Calculations on nitrogen hopping between interstitial positions in VSi2 (P6222, No. 180) (fast-diffusion direction, parallel to the (001) plane) with PBEsol + harmonic transition-state theory on rescaled r2SCAN geometries and vibrations (remark: not checked against measurements) yield a common logarithm of the diffusion constant in m² s⁻¹ at 100 °C of -13.9, a common logarithm of the diffusion constant in m² s⁻¹ at 400 °C of -10.7, a common logarithm of the diffusion constant in m² s⁻¹ at 800 °C of -9.2, an apparent activation energy of the diffusion coefficient at 400 °C of 0.54 eV and a log₁₀ of the diffusivity prefactor in m²/s at 400 °C of -6.7.

With PBEsol + harmonic transition-state theory on rescaled r2SCAN geometries and vibrations, we obtain for phosphorus hopping between interstitial positions in TiC (Fm-3m, No. 225) (at the energy minimum P displaces one C atom and sits on its lattice site) (remark: not checked against measurements; the lowest interstitial has a host atom off its site, which may take a high barrier to reach; in the undisturbed crystal it would dissolve less, bind to vacancies more strongly and perhaps move faster; a lower path may have been missed; most of the impurity would be trapped at vacancies, so a measured diffusivity would be lower; reaching this path from the most stable site may cost more) a common logarithm of the diffusion constant in m² s⁻¹ at 100 °C of -57.6, a common logarithm of the diffusion constant in m² s⁻¹ at 400 °C of -35.2, a common logarithm of the diffusion constant in m² s⁻¹ at 800 °C of -24.8, an apparent activation energy of the diffusion coefficient at 400 °C of 3.72 eV and a log₁₀ of the diffusivity prefactor in m²/s at 400 °C of -7.3.

With r2SCAN + harmonic transition-state theory, we obtain for argon hopping between interstitial positions in W (Im-3m, No. 229) (remark: not checked against measurements; the small cell strains the interstitial, raising its energy; the small cell strains the saddle, raising its energy; most of the impurity would be trapped at vacancies, so a measured diffusivity would be lower) a common logarithm of the diffusion constant in m² s⁻¹ at 100 °C of -11.2, a common logarithm of the diffusion constant in m² s⁻¹ at 400 °C of -9.4, a common logarithm of the diffusion constant in m² s⁻¹ at 800 °C of -8.5, an apparent activation energy of the diffusion coefficient at 400 °C of 0.30 eV and a log₁₀ of the diffusivity prefactor in m²/s at 400 °C of -7.1.

Calculations on boron hopping between interstitial positions in TiAlN2 (I41/amd, No. 141) (B displacing N from its site, fastest direction lying in the (001) plane) with r2SCAN + harmonic transition-state theory (remark: not checked against measurements; most of the impurity would be trapped at vacancies, so a measured diffusivity would be lower) yield a common logarithm of the diffusion constant in m² s⁻¹ at 100 °C of -16.0, a common logarithm of the diffusion constant in m² s⁻¹ at 400 °C of -12.1, a common logarithm of the diffusion constant in m² s⁻¹ at 800 °C of -10.1, an apparent activation energy of the diffusion coefficient at 400 °C of 0.67 eV and a log₁₀ of the diffusivity prefactor in m²/s at 400 °C of -7.1.

With RPBE + harmonic transition-state theory on rescaled r2SCAN geometries and vibrations, we obtain for one additional N atom incorporated in an amorphous Ta50N32O18 matrix (average over simulation cells, without tunneling correction) (remark: not checked against measurements; a site's energy may be too low, if the glass itself settled; a most stable site has a host atom moved to another place, and a lower one may have been missed; a cell of the glass isn't fully settled; the settled glass's own saddles weren't calculated, which makes the barrier unsure; an unconverged hop may be higher; exchange with the host's own atoms wasn't searched, and may be easier; for H in metallic glasses such barriers are mostly above the measured ones; a learned potential made the glass; may be off by several orders of magnitude) a log10 diff. coeff. (m²/s) at 25 °C of -48.3, a log10 diff. coeff. (m²/s) at 100 °C of -39.9 and a log10 diff. coeff. (m²/s) at 400 °C of -25.1.

Calculations on one additional O atom incorporated in an amorphous Ru46W28N26 matrix (average over simulation cells, without tunneling correction) with PBEsol + harmonic transition-state theory on rescaled r2SCAN geometries and vibrations (remark: not checked against measurements; the glass itself settled at a site, which makes this unsure; a most stable site has a host atom moved to another place, and a lower one may have been missed; leaves out a cell with no converged saddle; for H in metallic glasses such barriers are mostly above the measured ones; a learned potential made the glass; may be off by several orders of magnitude) yield a log10 diff. coeff. (m²/s) at 25 °C of -44.7, a log10 diff. coeff. (m²/s) at 100 °C of -37.0 and a log10 diff. coeff. (m²/s) at 400 °C of -23.5.

Calculations on carbon hopping between interstitial positions in Pd2Si (P-62m, No. 189) (along [001], the fastest diffusion direction) with RPBE + harmonic transition-state theory on rescaled r2SCAN geometries and vibrations (remark: not checked against measurements; one saddle of the network is mostly a move of host atoms, with an assumed prefactor; one hop wasn't confirmed by a DFT saddle, so a barrier may be higher) yield a common logarithm of the diffusion constant in m² s⁻¹ at 100 °C of -22.4, a common logarithm of the diffusion constant in m² s⁻¹ at 400 °C of -15.2, a common logarithm of the diffusion constant in m² s⁻¹ at 800 °C of -11.9, an apparent activation energy of the diffusion coefficient at 400 °C of 1.18 eV and a log₁₀ of the diffusivity prefactor in m²/s at 400 °C of -6.4.

Calculations on B migration by the interstitial mechanism in Au (Fm-3m) with PBEsol + harmonic transition-state theory on rescaled r2SCAN geometries and vibrations (remark: the same calculation in r2SCAN missed its lab check on diffusivities) yield a common logarithm of the diffusion constant in m² s⁻¹ at 100 °C of -16.1, a common logarithm of the diffusion constant in m² s⁻¹ at 400 °C of -11.7, a common logarithm of the diffusion constant in m² s⁻¹ at 800 °C of -9.6, an apparent activation energy of the diffusion coefficient at 400 °C of 0.74 eV and a log₁₀ of the diffusivity prefactor in m²/s at 400 °C of -6.1.

With r2SCAN+rVV10 + harmonic transition-state theory on rescaled r2SCAN geometries and vibrations, we obtain for chlorine hopping between interstitial positions in Nb2N (P-31m, No. 162) (direction of highest diffusivity, parallel to the (001) plane, at equilibrium Cl replaces one N and pushes it off its site) (remark: not checked against measurements; the lowest interstitial has a host atom off its site, which may take a high barrier to reach; in the undisturbed crystal it would dissolve less, bind to vacancies more strongly and perhaps move faster; the small cell strains the saddle, raising its energy; most of the impurity would be trapped at vacancies, so a measured diffusivity would be lower; reaching this path from the most stable site may cost more) a common logarithm of the diffusion constant in m² s⁻¹ at 100 °C of -20.3, a common logarithm of the diffusion constant in m² s⁻¹ at 400 °C of -14.5, a common logarithm of the diffusion constant in m² s⁻¹ at 800 °C of -11.9, an apparent activation energy of the diffusion coefficient at 400 °C of 0.96 eV and a log₁₀ of the diffusivity prefactor in m²/s at 400 °C of -7.3.

With r2SCAN + harmonic transition-state theory, we obtain for phosphorus hopping between interstitial positions in WSi2 (I4/mmm, No. 139) (phosphorus substitutes for and ejects a lattice silicon atom during migration, along [001], where diffusion is fastest) (remark: not checked against measurements; most of the impurity would be trapped at vacancies, so a measured diffusivity would be lower; reaching this path from the most stable site may cost more) a common logarithm of the diffusion constant in m² s⁻¹ at 100 °C of -22.3, a common logarithm of the diffusion constant in m² s⁻¹ at 400 °C of -15.1, a common logarithm of the diffusion constant in m² s⁻¹ at 800 °C of -11.6, an apparent activation energy of the diffusion coefficient at 400 °C of 1.21 eV and a log₁₀ of the diffusivity prefactor in m²/s at 400 °C of -6.0.

With r2SCAN+rVV10 + harmonic transition-state theory on rescaled r2SCAN geometries and vibrations, we obtain for oxygen hopping between interstitial positions in Ti3SiC2 (P63/mmc, No. 194) (direction of highest diffusivity, parallel to the (001) plane, at equilibrium O replaces one C and pushes it off its site) (remark: not checked against measurements; the lowest interstitial has a host atom off its site, which may take a high barrier to reach; most of the impurity would be trapped at vacancies, so a measured diffusivity would be lower; reaching this path from the most stable site may cost more) a common logarithm of the diffusion constant in m² s⁻¹ at 100 °C of -23.2, a common logarithm of the diffusion constant in m² s⁻¹ at 400 °C of -15.8, a common logarithm of the diffusion constant in m² s⁻¹ at 800 °C of -12.4, an apparent activation energy of the diffusion coefficient at 400 °C of 1.23 eV and a log₁₀ of the diffusivity prefactor in m²/s at 400 °C of -6.6.

Calculations on phosphorus hopping between interstitial positions in TaC (Fm-3m, No. 225) (at the energy minimum P displaces one C atom and sits on its lattice site) with r2SCAN+rVV10 + harmonic transition-state theory on rescaled r2SCAN geometries and vibrations (remark: not checked against measurements; the small cell strains the interstitial, raising its energy; the small cell strains the saddle, raising its energy; most of the impurity would be trapped at vacancies, so a measured diffusivity would be lower; reaching this path from the most stable site may cost more) yield a common logarithm of the diffusion constant in m² s⁻¹ at 100 °C of -45.1, a common logarithm of the diffusion constant in m² s⁻¹ at 400 °C of -28.3, a common logarithm of the diffusion constant in m² s⁻¹ at 800 °C of -20.6, an apparent activation energy of the diffusion coefficient at 400 °C of 2.76 eV and a log₁₀ of the diffusivity prefactor in m²/s at 400 °C of -7.6.

Calculations on oxygen hopping between interstitial positions in NbB2 (P6/mmm, No. 191) (fast-diffusion direction, parallel to the (001) plane) with RPBE + harmonic transition-state theory on rescaled r2SCAN geometries and vibrations (remark: not checked against measurements; the real crystal is probably full of vacancies, unlike this ideal one; most of the impurity would be trapped at vacancies, so a measured diffusivity would be lower) yield a common logarithm of the diffusion constant in m² s⁻¹ at 100 °C of -18.7, a common logarithm of the diffusion constant in m² s⁻¹ at 400 °C of -13.4, a common logarithm of the diffusion constant in m² s⁻¹ at 800 °C of -11.0, an apparent activation energy of the diffusion coefficient at 400 °C of 0.88 eV and a log₁₀ of the diffusivity prefactor in m²/s at 400 °C of -6.9.

With r2SCAN + harmonic transition-state theory, we obtain for chlorine hopping between interstitial positions in Nb4N3 (I4/mmm, No. 139) (Cl kicks out N and occupies its site en route, direction of slowest transport, parallel to the (001) plane) (remark: not checked against measurements; the small cell strains the saddle, raising its energy; a lower path may have been missed; most of the impurity would be trapped at vacancies, so a measured diffusivity would be lower) a common logarithm of the diffusion constant in m² s⁻¹ at 100 °C of -61.5, a common logarithm of the diffusion constant in m² s⁻¹ at 400 °C of -36.7, a common logarithm of the diffusion constant in m² s⁻¹ at 800 °C of -25.2, an apparent activation energy of the diffusion coefficient at 400 °C of 4.12 eV and a log₁₀ of the diffusivity prefactor in m²/s at 400 °C of -5.8.

With PBEsol + harmonic transition-state theory on rescaled r2SCAN geometries and vibrations, we obtain for sulfur hopping between interstitial positions in MoSi2 (I4/mmm, No. 139) (fast-diffusion direction, parallel to the (001) plane) (remark: not checked against measurements; most of the impurity would be trapped at vacancies, so a measured diffusivity would be lower) a common logarithm of the diffusion constant in m² s⁻¹ at 100 °C of -20.8, a common logarithm of the diffusion constant in m² s⁻¹ at 400 °C of -14.6, a common logarithm of the diffusion constant in m² s⁻¹ at 800 °C of -11.7, an apparent activation energy of the diffusion coefficient at 400 °C of 1.03 eV and a log₁₀ of the diffusivity prefactor in m²/s at 400 °C of -6.9.

Calculations on one additional F atom incorporated in an amorphous Mo2C matrix (average over simulation cells, without tunneling correction) with PBEsol + harmonic transition-state theory on rescaled r2SCAN geometries and vibrations (remark: not checked against measurements; a site's energy may be too low, if the glass itself settled; a most stable site has a host atom moved to another place, and a lower one may have been missed; an unconverged hop may be higher; for H in metallic glasses such barriers are mostly above the measured ones; a learned potential made the glass; may be off by several orders of magnitude) yield a log10 diff. coeff. (m²/s) at 25 °C of -43.9, a log10 diff. coeff. (m²/s) at 100 °C of -36.5 and a log10 diff. coeff. (m²/s) at 400 °C of -23.3.

Calculations on nitrogen hopping between interstitial positions in Ti (P63/mmc, No. 194) (along [001], the slowest diffusion direction) with r2SCAN + harmonic transition-state theory (remark: this method missed its lab check on diffusivities) yield a common logarithm of the diffusion constant in m² s⁻¹ at 100 °C of -39.3, a common logarithm of the diffusion constant in m² s⁻¹ at 400 °C of -24.4, a common logarithm of the diffusion constant in m² s⁻¹ at 800 °C of -17.5, an apparent activation energy of the diffusion coefficient at 400 °C of 2.48 eV and a log₁₀ of the diffusivity prefactor in m²/s at 400 °C of -5.9.

With r2SCAN+rVV10 + harmonic transition-state theory on rescaled r2SCAN geometries and vibrations, we obtain for argon hopping between interstitial positions in Ta2N (P-31m, No. 162) (fast-diffusion direction, parallel to the (001) plane) (remark: not checked against measurements; the lowest interstitial has a host atom off its site, which may take a high barrier to reach; in the undisturbed crystal it would dissolve less, bind to vacancies more strongly and perhaps move faster; the small cell strains the saddle, raising its energy; most of the impurity would be trapped at vacancies, so a measured diffusivity would be lower) a common logarithm of the diffusion constant in m² s⁻¹ at 100 °C of -20.4, a common logarithm of the diffusion constant in m² s⁻¹ at 400 °C of -14.5, a common logarithm of the diffusion constant in m² s⁻¹ at 800 °C of -11.8, an apparent activation energy of the diffusion coefficient at 400 °C of 0.98 eV and a log₁₀ of the diffusivity prefactor in m²/s at 400 °C of -7.2.